r2SCAN meta-GGA gives BaCu₂P₂ [P4/nmm] a volume of 18 Å³/atom.

DFT (PBEsol) gives Sc3GaN4 [Cmmm] a theoretical smallest direct gap of 0.386 eV.